r2SCAN run on Ca3MnP3 (space group Imm2) finished: resistivity–mean free path product along the worst axis = 196 ×10⁻¹⁶ Ω m², spin polarisation of the current = 100 %